compound  symmetry  theory  result
Ag2ZnSnS4  I-42m  hybrid DFT (HSE06)  N_v*K* (electrons, HSE06) 0.9; HSE06 electron effective mass along the lightest direction 0.18 mₑ; HSE06 electron effective mass along the heaviest direction 0.23 mₑ; HSE06 minimum direct CB1–CB2 splitting near the CBM 2.07 eV; assured electron Fermi-surface complexity factor N_v*K* at the HSE06 level 0.9; assured conduction-band density of states effective mass at the HSE06 level 0.19 mₑ
lanthanum bismuth oxide (La₃BiO₇)  Cmcm  hybrid DFT (HSE06)  N_v*K* (electrons, HSE06) 0.9; HSE06 electron effective mass along the lightest direction 0.67 mₑ; HSE06 electron effective mass along the heaviest direction 0.85 mₑ; HSE06 minimum direct CB1–CB2 splitting near the CBM 1.19 eV; assured electron Fermi-surface complexity factor N_v*K* at the HSE06 level 0.9; assured conduction-band density of states effective mass at the HSE06 level 0.74 mₑ
InAsS₄  I4̄  hybrid DFT (HSE06)  N_v*K* (electrons, HSE06) 1; HSE06 electron effective mass along the lightest direction 0.65 mₑ; HSE06 electron effective mass along the heaviest direction 0.97 mₑ; HSE06 minimum direct CB1–CB2 splitting near the CBM 1.2 eV; assured electron Fermi-surface complexity factor N_v*K* at the HSE06 level 1; assured conduction-band density of states effective mass at the HSE06 level 0.82 mₑ
TlSe-type TlInS2  I4/mcm  hybrid DFT (HSE06)  N_v*K* (electrons, HSE06) 1.1; HSE06 electron effective mass along the lightest direction 0.24 mₑ; HSE06 electron effective mass along the heaviest direction 0.59 mₑ; HSE06 minimum direct CB1–CB2 splitting near the CBM 1.82 eV; assured electron Fermi-surface complexity factor N_v*K* at the HSE06 level 1.1; assured conduction-band density of states effective mass at the HSE06 level 0.42 mₑ
Ge₂As₂Se₅  P3̄m1  hybrid DFT (HSE06)  N_v*K* (electrons, HSE06) 2.8; HSE06 electron effective mass along the lightest direction 0.19 mₑ; HSE06 electron effective mass along the heaviest direction 0.71 mₑ; HSE06 minimum direct CB1–CB2 splitting near the CBM 0.28 eV; assured electron Fermi-surface complexity factor N_v*K* at the HSE06 level 2.8; assured conduction-band density of states effective mass at the HSE06 level 0.50 mₑ
PtGeTe  P2₁3  hybrid DFT (HSE06)  N_v*K* (electrons, HSE06) 2; HSE06 electron effective mass along the lightest direction 0.96 mₑ; HSE06 electron effective mass along the heaviest direction 0.96 mₑ; HSE06 minimum direct CB1–CB2 splitting near the CBM 0.00 eV; assured electron Fermi-surface complexity factor N_v*K* at the HSE06 level 1.9; assured conduction-band density of states effective mass at the HSE06 level 1.49 mₑ
MgIn₂GeN₄  I4̄2m  hybrid DFT (HSE06)  N_v*K* (electrons, HSE06) 1; HSE06 electron effective mass along the lightest direction 0.17 mₑ; HSE06 electron effective mass along the heaviest direction 0.19 mₑ; HSE06 minimum direct CB1–CB2 splitting near the CBM 2.55 eV; assured electron Fermi-surface complexity factor N_v*K* at the HSE06 level 1; assured conduction-band density of states effective mass at the HSE06 level 0.17 mₑ
zinc gallium tin phosphide (ZnGa₂SnP₄)  I4̄2m  hybrid DFT (HSE06)  N_v*K* (electrons, HSE06) 2.2; HSE06 electron effective mass along the lightest direction 0.44 mₑ; HSE06 electron effective mass along the heaviest direction 0.69 mₑ; HSE06 minimum direct CB1–CB2 splitting near the CBM 0.03 eV; assured electron Fermi-surface complexity factor N_v*K* at the HSE06 level 2; assured conduction-band density of states effective mass at the HSE06 level 0.97 mₑ
HgGa2Se3  P21/m  hybrid DFT (HSE06)  N_v*K* (electrons, HSE06) 4.8; HSE06 electron effective mass along the lightest direction 0.18 mₑ; HSE06 minimum direct CB1–CB2 splitting near the CBM 0.10 eV; assured electron Fermi-surface complexity factor N_v*K* at the HSE06 level 4.8; assured conduction-band density of states effective mass at the HSE06 level 1.12 mₑ; minimum direct CB1–CB2 splitting near the CBM (HSE06, up to 5 eV) 0.10 eV
barium scandium oxide (Ba₂Sc₂O₅)  Pbam  hybrid DFT (HSE06)  N_v*K* (electrons, HSE06) 1; HSE06 electron effective mass along the lightest direction 0.69 mₑ; HSE06 electron effective mass along the heaviest direction 1.95 mₑ; HSE06 minimum direct CB1–CB2 splitting near the CBM 0.05 eV; assured electron Fermi-surface complexity factor N_v*K* at the HSE06 level 1; assured conduction-band density of states effective mass at the HSE06 level 1.09 mₑ
GaGeI  Cmcm  hybrid DFT (HSE06)  N_v*K* (electrons, HSE06) 4; HSE06 electron effective mass along the lightest direction 0.12 mₑ; HSE06 electron effective mass along the heaviest direction 0.43 mₑ; HSE06 minimum direct CB1–CB2 splitting near the CBM 0.00 eV; assured electron Fermi-surface complexity factor N_v*K* at the HSE06 level 1.2; assured conduction-band density of states effective mass at the HSE06 level 0.17 mₑ
Ag2BeSiS4  I-4  hybrid DFT (HSE06)  N_v*K* (electrons, HSE06) 1; HSE06 electron effective mass along the lightest direction 0.27 mₑ; HSE06 electron effective mass along the heaviest direction 0.28 mₑ; HSE06 minimum direct CB1–CB2 splitting near the CBM 0.12 eV; assured electron Fermi-surface complexity factor N_v*K* at the HSE06 level 1; assured conduction-band density of states effective mass at the HSE06 level 0.26 mₑ
Ta₂AsO₆F  Imma  hybrid DFT (HSE06)  N_v*K* (electrons, HSE06) 0.9; HSE06 electron effective mass along the lightest direction 0.62 mₑ; HSE06 electron effective mass along the heaviest direction 0.96 mₑ; HSE06 minimum direct CB1–CB2 splitting near the CBM 0.34 eV; assured electron Fermi-surface complexity factor N_v*K* at the HSE06 level 0.9; assured conduction-band density of states effective mass at the HSE06 level 0.72 mₑ
barium indium telluride (BaIn₂Te₄)  Cccm  hybrid DFT (HSE06)  N_v*K* (electrons, HSE06) 0.9; HSE06 electron effective mass along the lightest direction 0.26 mₑ; HSE06 electron effective mass along the heaviest direction 0.31 mₑ; HSE06 minimum direct CB1–CB2 splitting near the CBM 0.85 eV; assured electron Fermi-surface complexity factor N_v*K* at the HSE06 level 0.9; assured conduction-band density of states effective mass at the HSE06 level 0.28 mₑ
barium tantalum oxide (Ba₂Ta₂O₇)  Cmcm  hybrid DFT (HSE06)  N_v*K* (electrons, HSE06) 1.1; HSE06 electron effective mass along the lightest direction 0.70 mₑ; HSE06 electron effective mass along the heaviest direction 11.6 mₑ; HSE06 minimum direct CB1–CB2 splitting near the CBM 0.13 eV; assured electron Fermi-surface complexity factor N_v*K* at the HSE06 level 1.1; assured conduction-band density of states effective mass at the HSE06 level 1.70 mₑ
Zn2Sn2AsP3  C2  hybrid DFT (HSE06)  N_v*K* (electrons, HSE06) 0.9; HSE06 electron effective mass along the lightest direction 0.10 mₑ; HSE06 electron effective mass along the heaviest direction 0.11 mₑ; HSE06 minimum direct CB1–CB2 splitting near the CBM 0.42 eV; assured electron Fermi-surface complexity factor N_v*K* at the HSE06 level 0.9; assured conduction-band density of states effective mass at the HSE06 level 0.10 mₑ